Computed values

Task: estimate the ωB97M-V/SMD//B3LYP-D4 result for the aqueous cleavage of the Si-Si bond of SiF3-Si(OH)3 (a cluster model of silicon) by OH⁻ (3 further explicit waters, etchant at 1 mol/L, associative path) (remark: this method missed its lab check).
Answer: Gibbs free energy of the reactant complex relative to the separated reactants at 25 °C -34.2 kJ mol⁻¹, ΔG<sub>TS1</sub> vs. isolated reactants (Si–O bond making plus 2 H transfers, T = 25 °C) -13.7 kJ mol⁻¹, Gibbs free energy of the intermediate (adduct) relative to the separated reactants at 25 °C -78.6 kJ mol⁻¹, free-energy change at 25 °C on going from the separated reactants to the second transition state (in which Si–Si breaks and H is transferred) 9.7 kJ mol⁻¹ and ΔG of the product complex vs. separated reactants (25 °C) -213.2 kJ mol⁻¹